crystal  functional  remark  enthalpy of bond dissociation at 298 K [kJ/mol]  Gibbs free energy of reaction at 298 K and 1 bar [kJ/mol]  Gibbs free energy of reaction at 500 K and 1 bar [kJ/mol]  Gibbs free energy of reaction at 700 K and 1 bar [kJ/mol]
gas-phase reaction Hf(NMe2)3(OSiMe3) → Hf(NMe2)3 + OSiMe3  ωB97M-V//PBE0-D3(BJ)  not checked against measurements  590.5  537  498  458
the gas-phase reaction WOCl4(NHMe2) → WOCl4 + HNMe2  ωB97M-V//PBE0-D3(BJ)  this method missed its lab check  103.9  52  17  -17